Simulation summary

Compound & Symmetry & System & Theory & Result \\
\hline
In2Ga4O9 & P-3c1 & - & HSE06 hybrid DFT & complexity factor of the electrons in HSE06 1; electron mass in HSE06, in the lightest direction 0.24 mₑ; electron mass in HSE06, in the heaviest direction 0.24 mₑ; least vertical distance from the electrons' band to the next, near its edge, in HSE06 1.43 eV; assured complexity factor of the electrons in HSE06 1; assured density-of-states mass of the electrons in HSE06 0.24 mₑ \\
Mn16TiSi15O48 & P1 & - & r2SCAN+U & bulk modulus 93 GPa \\
CsNa5Te3 & Cmcm & - & r2SCAN+rVV10, for its lowest face & surface energy 0.27 J/m²; ionisation energy of the face 3.83 eV \\
NbF4 & I4/mmm & - & harmonic phonons (r2SCAN+rVV10, with PBEsol+U's Born charges) & lowest optical phonon at Γ (negative if imaginary) by r2SCAN 71 cm⁻¹; highest phonon at Γ without the LO shift by r2SCAN 647 cm⁻¹; lowest phonon among the waves that double the cell (negative if imaginary) by r2SCAN 43 cm⁻¹; most imaginary phonon (negative, or 0 if there is none) by r2SCAN 0 cm⁻¹; top of the phonon spectrum by r2SCAN 760 cm⁻¹; mean phonon frequency by r2SCAN 284 cm⁻¹ \\
Ag2GaAlO4 & P-3m1 & (10-10) facet & r2SCAN meta-GGA & adsorption energy of CO on a metal or metalloid ion -0.39 eV \\
Pr2Ni2Hg & Cmmm & - & r2SCAN meta-GGA & shear modulus 24 GPa; Young's modulus 65 GPa \\
AgFeMo2O8 & C2/c & - & r2SCAN+rVV10 & bulk modulus 38 GPa \\
SrPb3O4 & P-62c & - & DD-r2SCANH with spin-orbit coupling & calculated band gap 3.43 eV \\
ordered Hf0.5Zr0.5O2 & P2_1/c & - & r2SCAN+rVV10 & shear modulus 103 GPa; Young's modulus 268 GPa \\
PbZr2O2 & I4/mmm & - & r2SCAN+rVV10 & calculated band gap 0.00 eV \\
Mg3Al2 & P4_132 & (111) facet & r2SCAN meta-GGA & surface energy 0.79 J/m2 \\
Ba19Ga9N9 & C2/m & - & r2SCAN+rVV10 & net moment 0.00 μB/atom \\